DFT results

G₀W₀@r2SCAN gives ordered Ge0.25Si0.75 (P-4m2, #115) a computed G0W0 band gap to which the spectrum is shifted of 1.07 eV and a computed Eg (G0W0) of 1.07 eV.
G₀W₀@r2SCAN predicts that MgGa2SiN4 (I-42m, #121) has a computed G0W0 band gap to which the spectrum is shifted of 4.64 eV and a computed Eg (G0W0) of 4.64 eV.